First-principles data

At the MACE-MPA-0 (machine-learned potential) level, TiTa₅Ru₆ in P2/m (-2% biaxial strain in the (010) plane) shows an atomic volume of 15.5 Å³/atom.
According to PBEsol, WMn in Pm3̄m (remark: not the ground state) has an atomic volume of 13.1 Å³/atom.